Simulation summary

Compound  Case  Theory  Remark  Result
InGaZnO$_{4}$ (amorphous, quench rate = 3 K/ps)  O atom (bonded to 2 In and 1 Zn at 1.86 to 2.09 Å), defect-free, melt-quenched sample 1  LAK on r2SCAN geometries  such values missed their lab check; a learned potential made the glass  ¹⁷O quadrupolar coupling constant C_Q 4.75 MHz
amorphous In-Ga-Zn oxide (In:Ga:Zn = 2:1:1)  O atom (bonded to 3 In and 1 Ga at 2.07 to 2.20 Å), defect-free, quenched sample 6  r2SCAN with semicore states  such values missed their lab check; a learned potential made the glass  ¹⁷O quadrupolar coupling constant C_Q 3.25 MHz
amorphous indium gallium zinc oxide with an atomic ratio of In:Ga:Zn = 3:1:2  O atom (bonded to 3 In and 1 Zn; 2.26 Å from the defect) at interstitial H (charge -1; as a hydroxyl; nearest metals Zn at 2.3 Å, In at 2.4 Å, In at 2.7 Å, In at 2.8 Å and In at 3.0 Å)  HSE06 on r2SCAN geometries  such values missed their lab check; a learned potential made the glass; metals trap two of the electrons, and in HSE06 such forms are almost never as stable as charge +1; includes a lasting rearrangement of the glass  ¹⁷O quadrupolar coupling constant C_Q 1.17 MHz
amorphous InZnO_x (In/Zn = 1/1)  O atom (bonded to 3 In and 1 Zn; 3.39 Å from the defect) at interstitial H (charge -1; as a hydroxyl; nearest metals In at 2.6 Å, In at 2.6 Å, Zn at 2.7 Å, In at 2.7 Å and In at 2.9 Å)  HSE06 on r2SCAN geometries  such values missed their lab check; a learned potential made the glass; it may ionize in a larger cell; metals trap two of the electrons, and in HSE06 such forms are almost never as stable as charge +1  ¹⁷O quadrupolar coupling constant C_Q 2.34 MHz
amorphous In-Zn oxide (In:Zn = 2:1)  O atom (bonded to 3 In and 1 Zn; 3.30 Å from the defect) at interstitial H (charge -1; as H on metal; nearest metals In at 1.8 Å, In at 2.1 Å, In at 2.7 Å, Zn at 3.1 Å and Zn at 3.4 Å)  LAK on r2SCAN geometries  such values missed their lab check; a learned potential made the glass; usually not the lowest form at this charge  ¹⁷O quadrupolar coupling constant C_Q -1.20 MHz
amorphous indium gallium zinc oxide with an atomic ratio of In:Ga:Zn = 4:1:1  O atom (bonded to 3 In and 1 Ga; 3.68 Å from the defect) at an O vacancy (charge 0; the missing O was bonded to 1 In and 2 Ga; nearest metals Ga at 1.4 Å, In at 1.9 Å, Ga at 2.0 Å, In at 3.5 Å and In at 3.6 Å)  HSE06 on r2SCAN geometries  such values missed their lab check; a learned potential made the glass  ¹⁷O quadrupolar coupling constant C_Q -1.60 MHz
amorphous indium gallium zinc oxide with an atomic ratio of In:Ga:Zn = 2:1:2  O atom (bonded to 1 In and 2 Zn; 3.52 Å from the defect) at an O vacancy holding one H (charge +1; as H on metal; the missing O was bonded to 1 In, 1 Ga and 1 Zn; nearest metals Ga at 1.6 Å, Zn at 2.0 Å, In at 2.4 Å, Zn at 3.5 Å and Zn at 3.7 Å)  LAK on r2SCAN geometries  such values missed their lab check; a learned potential made the glass  ¹⁷O quadrupolar coupling constant C_Q 3.42 MHz
amorphous In-Ga-Zn oxide (In:Ga:Zn = 1:3:6)  O atom (bonded to 1 Ga and 3 Zn; to 1 In, 1 Ga and 2 Zn without the defect; 3.60 Å from the defect) at interstitial H (charge -1; as a hydroxyl; nearest metals Zn at 2.4 Å, Zn at 2.5 Å, Zn at 2.6 Å, Ga at 2.6 Å and Zn at 3.0 Å)  r²SCAN  such values missed their lab check; a learned potential made the glass; metals trap two of the electrons, and in HSE06 such forms are almost never as stable as charge +1; includes a lasting rearrangement of the glass  ¹⁷O quadrupolar coupling constant C_Q 1.34 MHz; asymmetry η$_{Q}$ of the quadrupole coupling tensor 0.37
amorphous Ga-Zn oxide (Ga:Zn = 1:5)  O atom (bonded to 3 Zn; to 4 Zn without the defect; 2.72 Å from the defect) at an O vacancy holding two H (charge +2; as one H on metal and a hydroxyl; the missing O was bonded to 2 Ga and 1 Zn; nearest metals Ga at 1.4 Å, Zn at 1.9 Å, Ga at 2.3 Å, Zn at 3.6 Å and Zn at 3.6 Å)  HSE06 on r2SCAN geometries  such values missed their lab check; a learned potential made the glass; includes a lasting rearrangement of the glass  ¹⁷O quadrupolar coupling constant C_Q 5.10 MHz
amorphous form of In$_{2}$O$_{3}$  O atom (bonded to 3 In; 3.81 Å from the defect) at interstitial H (charge +1; as a hydroxyl; nearest metals In at 2.7 Å, In at 2.8 Å, In at 3.1 Å, In at 3.2 Å and In at 3.2 Å)  LAK on r2SCAN geometries  such values missed their lab check; a learned potential made the glass; includes a lasting rearrangement of the glass  ¹⁷O quadrupolar coupling constant C_Q 4.99 MHz
amorphous indium gallium zinc oxide with an atomic ratio of In:Ga:Zn = 1:2:1  O atom (of a hydroxyl; neighbours Ga at 1.85 Å (which has 4 O), In at 2.11 Å (6 O); H at 1.003 Å; 1.0 Å from the defect) at interstitial H (charge +1; as a hydroxyl; nearest metals Ga at 2.5 Å, Ga at 2.5 Å, In at 2.6 Å, Ga at 2.9 Å and Ga at 3.3 Å)  HSE06 on r2SCAN geometries  such values missed their lab check; a learned potential made the glass  ¹⁷O quadrupolar coupling constant C_Q 5.62 MHz; asymmetry η$_{Q}$ of the quadrupole coupling tensor 0.68